Simulation summary

PBEsol on rescaled r2SCAN geometries run on copper (Cu) (Fm-3m), decohesion at a (100) layer of ruthenium atoms substituting for copper, 3.92 Ru per nm² or 1 per 4 primitive cells of the plane, neutral cell, cut between atomic planes 1.79 Å apart (remark: not checked against measurements; may be of another magnetic state) finished: change in the work of rigid separation from the pure host value, per ruthenium atom = 0.71 eV, maximum traction under rigid separation (estimated at the r2SCAN peak-traction opening) = 27.9 GPa, relative change in maximum cleavage stress with respect to the pristine crystal, estimated at the separation where the r²SCAN traction peaks = 12.0 %